Task: estimate the VASP (PBEsol, Makov-Payne) result for the Y–vacancy pair in polar HfO2 (four-coordinated vacancy site, Δμ(O) = −3 eV).
Answer: thermal trap depth of the first electron 1.68 eV, optical detrapping energy of the first captured electron 2.83 eV and correlation energy (U) 0.305 eV